VZrTi2Si4 in Pmmm
functional: PET-OMAD-S (machine-learned potential)
formation energy per atom: -0.5 eV/atom

LuY2LaO6 in P3m1
functional: SevenNet-0+D3(BJ) (machine-learned potential)
formation energy per atom: -3.6 eV/atom